[transition-state theory on ωB97M-V//r2SCAN+rVV10] amorphous SiO2 with 4.1 OH per nm², reaction [C5H13O2Si]* + Mo(CO)6 → [C5H13O2Si]Mo(CO)5* + CO at a full inhibitor layer of trimethoxy(propyl)silane (bound by Si(nPr)(OMe)3 + H* → SiC5H13O2* + CH4O; 2.8 per nm²), 1.45 nm² cell, gas at 10 Pa (remark: not checked against measurements; one patch of a glass that a learned potential made; the slab has a lower form; with estimated vibrations): log10(net TOF / s⁻¹) at 150 °C, without competing reactions = -12.6, log10(net TOF / s⁻¹) at 250 °C, without competing reactions = -10.3, log10(net TOF / s⁻¹) at 350 °C, without competing reactions = -8.7
[transition-state theory on optB88-vdW//r2SCAN+rVV10] bare W(110) surface, reaction MoO2Cl2 → MoO2Cl* + Cl* at a full inhibitor layer of trimethoxy(propyl)silane (bound by Si(nPr)(OMe)3 → SiC5H13O2* + CH2O* + ½ H2; 2.0 per nm²), less one molecule per cell,, 1.48 nm² cell, gas at 10 Pa (remark: not checked against measurements; a higher saddle may lie on the way; from a constrained structure, not a true saddle; the reference layer relaxed to a lower form; with estimated vibrations): log10(net TOF / s⁻¹) at 250 °C, without competing reactions = 4.2, log10(net TOF / s⁻¹) at 400 °C, without competing reactions = 4.2, log10(net TOF / s⁻¹) at 550 °C, without competing reactions = 4.1
[transition-state theory on HSE06-D3(BJ)//r2SCAN+rVV10] a-Al2O3 (7.2 OH/nm²), reaction O-H* + MoCl5 → O-MoCl4* + HCl at a full inhibitor layer of bis(dimethylamino)dimethylsilane (bound by SiMe2(NMe2)2 + H* → SiC4H12N* + C2H7N; 1.8 per nm²), less one molecule per cell,, 1.11 nm² cell, gas at 10 Pa (remark: not checked against measurements; one patch of a glass that a learned potential made; the slab has a lower form; with estimated vibrations): log10(net TOF / s⁻¹) at 250 °C, without competing reactions = 4.1, log10(net TOF / s⁻¹) at 400 °C, without competing reactions = 4.1, log10(net TOF / s⁻¹) at 550 °C, without competing reactions = 4.0
[transition-state theory on r2SCAN+rVV10] amorphous Si3N4 surface with 4.3 NH2 nm⁻² and 4.3 NH nm⁻², reaction CoCp(CO)2 → Co(C5H5)(CO)* + CO (CoCp(CO)2 = dicarbonyl(cyclopentadienyl)cobalt), 1.16 nm² cell, gas at 10 Pa (remark: this method missed its lab check on sticking probabilities; a spin crossing wasn't calculated; its edge-sharing tetrahedra may be unusually reactive; its electronic state is in doubt; one patch of a glass that a learned potential made; the slab has a lower form; with estimated vibrations): log10(net TOF / s⁻¹) at 150 °C, without competing reactions = -10.6, log10(net TOF / s⁻¹) at 250 °C, without competing reactions = -8.9, log10(net TOF / s⁻¹) at 350 °C, without competing reactions = -7.8, log10(net TOF / s⁻¹) at 450 °C, without competing reactions = -6.9
[transition-state theory on r2SCAN+rVV10] bare Ru(0001) surface, reaction Ru(C6H6)(chd) → C12H13Ru* + H* (by C-H scission; Ru(C6H6)(chd) = (benzene)(1,3-cyclohexadiene)ruthenium) at a full inhibitor layer of aniline (bound by aniline → C6H6N* + ½ H2; 1.9 per nm²), less one molecule per cell,, 1.57 nm² cell, gas at 10 Pa (remark: not checked against measurements; an unconfirmed saddle; assumes that the H is carried off; with estimated vibrations): log10(net TOF / s⁻¹) at 150 °C, without competing reactions = 4.2, log10(net TOF / s⁻¹) at 250 °C, without competing reactions = 4.2, log10(net TOF / s⁻¹) at 350 °C, without competing reactions = 4.1
[transition-state theory on rev-vdW-DF2//r2SCAN+rVV10] bare Mo(110) surface, reaction [C5H4N]* + Hf(NMe2)4 → NMe2* + [C5H4N]Hf(NMe2)3* (Hf(NMe2)4 = tetrakis(dimethylamido)hafnium) at a full inhibitor layer of pyridine (bound by pyridine → C5H4N* + ½ H2; 4.6 per nm²), less one molecule per cell,, 1.54 nm² cell, gas at 10 Pa (remark: not checked against measurements; from a constrained structure, not a true saddle; the product can fall back, so it assumes a further step that takes 1 s; with estimated vibrations): log10(net TOF / s⁻¹) at 150 °C, without competing reactions = -17.1, log10(net TOF / s⁻¹) at 250 °C, without competing reactions = -17.2, log10(net TOF / s⁻¹) at 350 °C, without competing reactions = -17.5
[transition-state theory on ωB97M-V//r2SCAN+rVV10] a-HfO2 (6.7 OH/nm²), reaction [C4H9S]* + Hf(MeCp)2Me2 → Me* + [C4H9S]Hf(MeCp)2Me (Hf(MeCp)2Me2 = dimethylbis(methylcyclopentadienyl)hafnium) at a full inhibitor layer of butanethiol (bound by BuSH + OH* → C4H9S* + H2O; 3.3 per nm²), 1.19 nm² cell, gas at 10 Pa (remark: not checked against measurements; an unconfirmed saddle; in the adsorbed product the ligand only bridges to the surface; one patch of a glass that a learned potential made; the separated products may be too high; with estimated vibrations): log10(net TOF / s⁻¹) at 150 °C, without competing reactions = -8.5, log10(net TOF / s⁻¹) at 250 °C, without competing reactions = -7.6, log10(net TOF / s⁻¹) at 350 °C, without competing reactions = -6.9